Simulation summary

Task: estimate the Eliashberg theory (on r²SCAN's linear response, with PBEsol's spin-orbit correction) result for hafnium selenide (Hf₃Se) (Cmcm, no. 63).
Answer: Sommerfeld coefficient γ in r2SCAN, with any correction for spin-orbit coupling 6.92 mJ/(mol K²), superconducting temperature by anisotropic Eliashberg theory in r2SCAN, with any correction for spin-orbit coupling 0.3 K, electron-phonon coupling λ 0.40, superconducting temperature by isotropic Eliashberg theory 0.2 K, London penetration depth without defects in r2SCAN, with any correction for spin-orbit coupling 82 nm and coherence length without defects in r2SCAN, with any correction for spin-orbit coupling 1680 nm

Task: estimate the r²SCAN+rVV10 result for lead hafnium sulfide (Pb₄HfS₆) (R3̄c, no. 167).
Answer: bulk modulus 53 GPa

Task: estimate the r²SCAN+rVV10 result for the (112̄0) surface plane of thallium neodymium oxide (TlNdO₃) (R3̄, no. 148) (remark: perhaps lowered by a distortion).
Answer: surface energy 1.03 J/m2

Task: estimate the r²SCAN result for bismuth ruthenium oxide (Bi₆RuO₁₂) (P1̄, no. 2).
Answer: net magnetic moment 0.00 μB/atom

Task: estimate the perturbation theory (r²SCAN) result for Mg4HgCd2ZnSb16 (P1).
Answer: electronic permittivity, as AMSET was given it 11.8

Q: What does r²SCAN give for Ag1 Cu1 Hg1 Si1 Te4 (I4̄, no. 82)?
A: The density is 6.36 g/cm³, the energy above competing phases is 3 meV/atom and the cohesive energy is 2.76 eV/atom.

Task: estimate the HSE06 with spin-orbit coupling where it matters, over all directions result for Ca4 Li1 Na1 O2 Sb2 (Pmm2, no. 25).
Answer: mean electron effective mass 0.35 m_e

Q: What does r²SCAN+rVV10 give for Sb1 Te2 (C2/m, no. 12)?
A: The net magnetic moment is 0.00 μB/atom.

Task: estimate the r²SCAN+U result for FeW2O6 (P-1).
Answer: largest atomic moment 3.37 μB, magnetisation 0.22 T and lead of parallel spins over the best other order -21 meV per magnetic atom

Q: What does r²SCAN+rVV10 give for magnesium zinc arsenide (Mg₂ZnAs₂) (Ibca, no. 73) (no spin)?
A: The formation energy is -0.57 eV/atom.

Task: estimate the r²SCAN result for Al1 As2 Li1 Si7 (P3m1, no. 156).
Answer: net magnetic moment 0.00 μB/atom

Q: What does r²SCAN+rVV10 give for rubidium silver gallium sulfide (Rb₃Ag₂GaS₄) (Pna2₁, no. 33)?
A: The volume is 29.5 Å³/atom.

Q: What does r²SCAN+U give for Fe2 Ga1 Li1 O8 Rh2 (P4₃2₁2, no. 96)?
A: The volume is 10.5 Å³/atom.

Task: estimate the r²SCAN result for Hf2BiN (P63/mmc).
Answer: shear modulus 56 GPa and Young's modulus 149 GPa

Task: estimate the r²SCAN+rVV10 result for Ba2AuP (I41/amd).
Answer: lattice thermal conductivity along a at 300 K by the Boltzmann equation in r2SCAN 1.93 W/(m K), lattice thermal conductivity along b at 300 K by the Boltzmann equation in r2SCAN 1.93 W/(m K), lattice thermal conductivity along c at 300 K by the Boltzmann equation in r2SCAN 0.95 W/(m K), free path beyond which half of the heat is carried at 300 K by the Boltzmann equation in r2SCAN 10.5 nm, mean lattice thermal conductivity with one isotope of each element at 300 K by the Boltzmann equation in r2SCAN 1.61 W/(m K) and share of the heat-carrying phonons' scattering that is by four-phonon collisions at 300 K by the Boltzmann equation in r2SCAN 16.6 %

Task: estimate the Boltzmann equation in PET-MAD, on a structure that the potential relaxed and DFT didn't result for cesium copper oxide (Cs₃Cu₅O₄) (C2/m, no. 12) (temperature: 300).
Answer: share of the lattice thermal conductivity that is tunnelling between modes at 300 K by the Boltzmann equation in a learned potential 46.35 %, share of the heat-carrying phonons' scattering that is by four-phonon collisions at 300 K by the Boltzmann equation in a learned potential 20.9 %, free path beyond which half of the heat is carried at 300 K by the Boltzmann equation in a learned potential 1.2 nm, lattice thermal conductivity along a at 300 K by the Boltzmann equation in a learned potential 0.25 W/(m K), lattice thermal conductivity along b at 300 K by the Boltzmann equation in a learned potential 0.36 W/(m K) and lattice thermal conductivity along c at 300 K by the Boltzmann equation in a learned potential 0.50 W/(m K)